Crystal; System; Functional; Remark; Result
a-Al2O3/a-InGaZnO4 stack; "O atom (bonded to 1 Al at 1.80 Å, 1 Ga at 1.83 Å and 1 In at 2.14 Å; 2.6 Å from the defect's centre; 0.4 Å into the amorphous Al2O3 from the interface) at an O vacancy with added F (charge +1; 2.3 Å into the amorphous Al2O3 from the interface) in a stack"; PBEsol ΔSCF on HSE06 geometries; "atoms' shifts narrowly missed their lab check; one small model of the interface; the band offset between the layers probably has the wrong sign"; "O 1s CLS vs. mean BE inside defect-free a-InGaZnO4 0.73 eV; O 1s binding energy shift due to initial-state effects, relative to the line averaged over the interior of the amorphous InGaZnO4 before the defect is introduced -0.01 eV; core-hole screening part of the oxygen 1s XPS peak shift from the mean position inside the defect-free amorphous InGaZnO4 layer 0.74 eV"
m-HfO2; H-C pair (H_i–C_O), charge +1, on the O site with 3 Hf at 2.04 to 2.14 Å, atom: O with 1 C at 1.53 Å and 3 Hf at 2.15 to 2.21 Å, 1.5 Å from the defect; HSE06 ΔSCF on r2SCAN geometries; such values missed their lab check; "O 1s core-level shift relative to the same site in the perfect crystal 1.87 eV; O 1s core-level binding energy shift relative to the average over O sites in the perfect crystal 1.61 eV"
amorphous In-Zn-O with In:Zn = 5:1; random atom, defectless; LAK ΔSCF on r2SCAN geometries; "not checked against measurements; a learned potential made the glass"; "O 1s BE shift vs. the defect-free film's O mean (highest of 16 sites) 0.58 eV; intersite spread in the chemical shift of the O 1s photoelectron binding energy (1σ, 16 sites) 0.37 eV; O 1s BE shift vs. the defect-free film's O mean (average of the 6 sites with 3 In as bonded neighbors) -0.13 eV; average O 1s BE shift for the 4 sites with 3 In and 1 Zn nearest neighbors (vs. the O mean in the defect-free film) 0.05 eV; O 1s BE shift vs. the defect-free film's O mean (average of the 5 sites with 4 In as bonded neighbors) 0.38 eV; mean Zn 2p binding energy of 4 sites minus that of all Zn atoms in the defect-free film 0.01 eV"
melt-quenched amorphous InGaZnO4 (quench rate 270 K/ps); "O atom (of a hydroxyl; neighbours Zn at 2.04 Å (which has 6 O), Zn at 2.06 Å (4 O), In at 2.24 Å (6 O); H at 0.975 Å; 0.98 Å from the defect) at interstitial H (charge +1; as a hydroxyl; nearest metals Zn at 2.4 Å, Zn at 2.5 Å, Ga at 2.6 Å, In at 2.8 Å and Zn at 2.8 Å)"; HSE06 ΔSCF on r2SCAN geometries; "a learned potential made the glass; includes a lasting rearrangement of the glass; without the cell's charged background, about 0.2 eV higher per unit of positive charge"; O 1s core-level shift (CLS) from the mean O binding energy in the pristine film 1.72 eV
non-crystalline In–Ga–Zn oxide with [In]:[Ga]:[Zn] = 1:3:2; "O atom (of a hydroxyl; neighbours Ga at 1.99 Å (which has 5 O), Ga at 2.02 Å (4 O), In at 2.43 Å (5 O); H at 0.971 Å; 0.97 Å from the defect) at an O vacancy holding two H (charge +2; as one H on metal and a hydroxyl; the missing O was bonded to 2 In, 1 Ga and 1 Zn; nearest metals Ga at 1.7 Å, In at 2.2 Å, Zn at 2.6 Å, In at 2.7 Å and Ga at 3.7 Å)"; LAK ΔSCF on r2SCAN geometries; "a learned potential made the glass; without the cell's charged background, about 0.2 eV higher per unit of positive charge"; O 1s core-level shift (CLS) from the mean O binding energy in the pristine film 2.46 eV
a-HfO2/a-InGa3Zn2O8 stack; "O atom (bonded to 3 Hf at 2.05 to 2.11 Å; 4.0 Å from the defect's centre; 3.9 Å into the amorphous HfO2 from the interface) at an O vacancy (charge +2; 5.8 Å into the amorphous HfO2 from the interface) in a stack"; HSE06 ΔSCF; "atoms' shifts narrowly missed their lab check; one small model of the interface; includes this model's interface dipole"; O 1s CLS vs. mean BE inside defect-free a-InGa3Zn2O8 -0.67 eV
non-crystalline In–Ga–Zn oxide with [In]:[Ga]:[Zn] = 3:1:2; "O atom (neighbours Ga at 1.88 Å (which has 5 O), In at 2.15 Å (6 O), In at 2.18 Å (5 O); 3.52 Å from the defect) at interstitial H (charge -1; as H on metal; nearest metals Zn at 1.8 Å, In at 1.9 Å, Zn at 2.5 Å, In at 2.7 Å and Ga at 3.3 Å)"; HSE06 ΔSCF on r2SCAN geometries; "not checked against measurements; a learned potential made the glass; usually not the lowest form at this charge; includes a lasting rearrangement of the glass; without the cell's charged background, about 0.2 eV higher per unit of positive charge"; O 1s core-level shift (CLS) from the mean O binding energy in the pristine film -0.25 eV
SiO2 on unstrained Si0.25Ge0.75(001); "O atom (bonded to 2 Si at 1.62 Å with an angle of 158°; 5.4 Å into the amorphous SiO2 from the interface) in a stack"; r2SCAN ΔSCF on HSE06 geometries; "atoms' shifts narrowly missed their lab check; one small model of the interface; the alloy is an ordered stand-in"; O 1s binding energy shift relative to the average inside the amorphous SiO2 0.17 eV